With HSE06-D3(BJ)//r2SCAN+rVV10, we obtain for the etch step (*O)3SiF + SF4(g) → (*O)2SiF2 + *OSF3 (SF4 breaking the Si-O back bond) on α-cristobalite SiO$_2$(101) slab terminated by 4.9 single Si–OH groups per nm² of surface (in-plane cell area of 1.63 nm²) (remark: not checked against measurements) a binding energy of the reactant to the surface (negative if bound) of -0.52 eV and a ΔE$_{rxn}$ from isolated reactants to product of 0.62 eV.

With RPBE//r2SCAN+rVV10, we obtain for the reaction HfCp(OMe)3 → C8H13HfO3* + H* (by C-H scission; HfCp(OMe)3 = (cyclopentadienyl)trimethoxohafnium) on Cu(111) (clean surface) (supercell area of 0.88 nm²) (remark: r2SCAN+rVV10 missed its lab check on barriers; crowded by its periodic images) a reaction barrier from the adsorbed state of 1.23 eV and a transition-state level, with the zero of energy at the separated reactants of 2.51 eV.

With transition-state theory on optB88-vdW//r2SCAN+rVV10, we obtain for the reaction O-H* + AlMe3 → O-AlMe2* + CH4 (AlMe3 = trimethylaluminium) at a full inhibitor layer of acetic acid (bound by AcOH + OH* → C2H3O2* + H2O; 5.4 per nm²), less one molecule per cell, on amorphous Al2O3 with 7.2 OH per nm² (1.11 nm² cell, gas at 10 Pa) (remark: not checked against measurements; an unconfirmed saddle; one patch of a glass that a learned potential made; the reference layer relaxed to a lower form; the slab has a lower form; with estimated vibrations) an Arrhenius activation energy of the reaction from the adsorbed state at 250 °C of 0.99 eV, a lg(k/s⁻¹) for the reaction starting from the adsorbed state, 250 °C of 3.6, a base-10 logarithm of the reverse rate coefficient in s⁻¹ at 250 °C of -6.5 and a log10 γ (γ = reaction probability per collision) at 250 °C of -1.5.

With TASK on r2SCAN geometries, we obtain for InGaZnO$_4$ (R3m) containing 1.4×10²¹ cm⁻³ of W_Ga defects (11.1% of Ga sites) (crystal with separate Ga and Zn layers, neutral dopants in a periodic supercell, undoped r2SCAN lattice parameters, C$_s$ site symmetry, without SOC) (remark: the same calculation in HSE06 missed its lab check; another form is close in energy, and other methods may prefer it) a calculated host band gap change from the same number of free electrons alone (jellium countercharge, no dopant atoms) of -0.034 eV, a blue shift of the absorption edge of the undoped host at the same electron concentration in jellium of 1.244 eV, an electron optical effective mass (undoped host, same electron concentration, jellium background) of 0.473 m₀ and an unscreened ħω_p (undoped host, same electron count, jellium background) of 1.99 eV.

With harmonic transition-state theory on RPBE//rev-vdW-DF2, we obtain for the surface reaction AlH(CH$_3$)$_2$(ads) + RhF$_6$(ads) → AlH(CH$_3$)$_2$F(ads) + RhF$_5$(ads) on Al/Rh-terminated RhAl(110) (remark: a bond is so stretched that an adsorbate may be little more than its pieces; only an estimate, as no saddle converged) a log10 of the forward rate constant in s⁻¹ at 200 °C, per site at unit coverages of 6.5, a log10 of the forward rate constant in s⁻¹ at 300 °C, per site at unit coverages of 7.4 and a log10 of the forward rate constant in s⁻¹ at 400 °C, per site at unit coverages of 8.0.

Calculations on surface-bound SiClI on silicon-terminated Mo$_3$Si(110) with RPBE//rev-vdW-DF2 (remark: the same calculation in rev-vdW-DF2 missed its lab check) yield a reaction energy of formation from gaseous HCl, SiH$_4$, HI and H$_2$ of -1.90 eV.

Calculations on a Sn atom (bonded to 6 O at 2.05 to 2.08 Å; 6.4 Å into the rutile SnO2 from the interface) in a stack of amorphous SiO2 on rutile SnO2(101) with HSE06 (remark: one small model of the interface) yield a tin partial atomic charge (IAO scheme, ground state) of 1.77 e.

Calculations on benzaldehyde adsorbed on Si(100)-(2×1), with one H on each dimer atom (molecular adsorbate, areal density 0.85 nm⁻²) with r2SCAN+rVV10 (remark: at best metastable, as a reacted form is lower in r2SCAN+rVV10) yield an E$_{def}$(surface) of 0.03 eV, an energy cost of distorting the adsorbate from its free geometry to its adsorbed geometry of 0.01 eV, an adsorbate-surface interaction energy E$_{int}$ at the adsorbed geometry of -0.46 eV and a nonlocal correlation contribution to the adsorption energy (dispersion) of -0.31 eV.

With ωB97X-D3(BJ), we obtain for the gas-phase abstraction Ru(CH2CHCHCH2)(PhEt) + OH → Ru(cyclo[C(CHCH3)CHCHCHCHCH])(CH2CHCHCH2) + H2O (PhEt: ethylbenzene) a ΔS‡(298 K, 1 bar) relative to separated reactants on the doublet surface of -149.0 J/(mol K) and a zero-point vibrational energy contribution to the enthalpy of activation from separated reactants along the doublet path of -3.5 kJ/mol.

With r2SCAN+rVV10//rev-vdW-DF2, we obtain for surface-bound NO on aluminum-terminated Al$_3$Ta(110) (remark: the same calculation in rev-vdW-DF2 missed its lab check on binding energies) a ΔG$_{ads}$ (harmonic approximation, 200 °C, 10 Pa) of -1.25 eV, a ΔG$_{ads}$ (harmonic approximation, 300 °C, 10 Pa) of -0.99 eV and a ΔG$_{ads}$ (harmonic approximation, 400 °C, 10 Pa) of -0.73 eV.

With r2SCAN with semicore states, we obtain for an O atom (bonded to 2 In, 1 Ga and 1 Zn at 1.93 to 2.26 Å) in low-density amorphous InGaZnO$_4$ (5.24 g/cm³) (defect-free quenched configuration #5) (remark: such values missed their lab check; a learned potential made the glass) a nuclear quadrupole coupling constant C_Q of ¹⁷O of 2.40 MHz.

With B3LYP-D4/C-PCM, we obtain for the second transition state in the aqueous cleavage of the Si-O bond of Si(OSiH3)2(OH)-OSiH3 (a cluster model of SiO2) by F⁻ with NH4⁺ (3 further explicit waters, etchant at 1 mol/L, its parts already together, associative path; at this point: Si-O breaks) a d(Si–O) for the bond to the leaving group of 2.425 Å and a magnitude of the imaginary frequency ν‡ of 141 cm^-1.